When ordered Sn0.125Ge0.125Si0.75 (R3m) is calculated with LAK (remark: doubtful: it includes the strain energy of another functional's geometry), the formation enthalpy is 0.1 eV atom⁻¹.